Calculated properties

a-InGaZnO<sub>4</sub> (low density, 5.24 g/cc), In atom (bonded to 5 O; 3.97 Å from the defect) at an O vacancy (charge 0; the missing O was bonded to 2 In and 2 Zn; nearest metals In at 1.5 Å, Zn at 2.3 Å, In at 2.3 Å, Zn at 3.3 Å and Ga at 3.4 Å)
functional: r²SCAN
remark: such values missed their lab check, which had only other elements; a learned potential made the glass
C_Q (e²qQ/h) of ¹¹⁵In: -262 MHz
η<sub>Q</sub>: 0.55